First-principles data

[r2SCAN on HSE06 geometries] aluminum nitride, magnesium–vacancy defect pair (Mg_Al–Vac_N), charge +1, spin 1/2, about Cs symmetry, nucleus: N with 4 Al at 1.84 to 1.92 Å, 1.84 Å from the atom with the most spin, mean of 2 alike (remark: in a test radical the isotropic part was over 25% off the all-electron value): ¹⁴N isotropic hyperfine coupling constant = 5.28 MHz, nitrogen-14 anisotropic hyperfine parameter (A∥ − a)/2 = 1.40 MHz
[DD-r2SCAN] α-quartz silica (P3221), hafnium–oxygen defect pair (Hf_Si–O_i), lowest formation energy configuration for each q (remark: the supercell may bias an open shell's anisotropy; not checked against measurements): lowest diagonal component of the elastic dipole tensor in its principal axes, for charge state -1 and a Fermi level at the valence band edge (positive if it swells the crystal) = 2.0 eV, median eigenvalue of P_ij for q = -1 and E_F = E_v (positive = lattice expansion) = 8.2 eV, P_1 in the -1 charge state for E_F = E_v (elastic dipole principal values ordered P_1 ≥ P_2 ≥ P_3, positive for dilatation of the crystal) = 11.7 eV
[ωB97M-V//ωB97X-D3(BJ)] gas-phase dissociation La(SiMe3)Cl2⁺ → LaCl2⁺ + SiMe3 (remark: not checked against measurements): E_diss at 0 K = 1.38 eV
[HSE06] As_Si near the interface of SiO2 with the polar (0001) and (000-1) faces of 4H-SiC, 2.5 Å into the amorphous SiO2 from interface 2, the C face, (000-1), of 4H-SiC against SiO2, at a site bonded to 1 C + 3 O (remark: one site in one model; its depth differs with its charge; this method missed its lab check; includes rebonding): vertical 0-to-+1 level measured from the valence band maximum of 4H-SiC = 0.01 eV, E_relax after vertical transition (0 → +1) = 1.77 eV, ΔQ = (Σ m_i ΔR_i²)^½ between charge states +1 and 0 = 12.9 amu^½ Å
[r2SCAN+rVV10] one C atom adsorbed on bare NiSi(010) (Pnma, b < a and b < c) (remark: not checked against measurements; the thin slab distorts; the surface is metastable, as it has a lower form): E_ads (vs. isolated atom, negative = bound) = -6.944 eV
[PBEsol] antimony cluster (n = 6) on a bare GaAs(110) substrate, most stable cluster geometry obtained, surface reaction not included (remark: the same calculation in r2SCAN+rVV10 missed its lab check): binding energy per atom relative to isolated adatoms (positive = bound) = 0.89 eV, E_detach (one atom to an isolated adatom) = 1.42 eV, average energy per atom needed to remove all atoms of the cluster from the surface to vacuum as free atoms = 3.12 eV, fragmentation energy into adsorbed clusters of 4 and 2 atoms = 1.08 eV, fragmentation energy into adsorbed clusters of 3 and 3 atoms = 2.03 eV
[r2SCAN on HSE06 geometries] ordered Hf0.5Zr0.5O2 (Pc), fluorine–tungsten defect pair (F_O–W_Hf), polar orthorhombic phase, Hf and Zr in alternate (001) planes, charge -1, spin 1, on the O site with 2 Hf and 1 Zr at a mean 2.11 Å, about C1 symmetry, nucleus: Zr with 7 O at 2.04 to 2.28 Å, 3.39 Å from the atom with the most spin (remark: hardly checked against measurements for such a metal; the isotropic part is numerically unsure by about 3 MHz; the isotropic part lacks core polarization; in a test radical the isotropic part was over 25% off the all-electron value): ⁹¹Zr Fermi contact term A_iso = -8.24 MHz
[r2SCAN] magnesium at the Σ3 (111)[1-10] symmetric tilt grain boundary in fcc rhodium, solute on the Rh site 2.2 Å away from the interface plane, boundary area of 0.75 nm² per solute atom (remark: this method missed its lab check): solute binding energy relative to a substitutional site in bulk Rh, negative if bound = -0.10 eV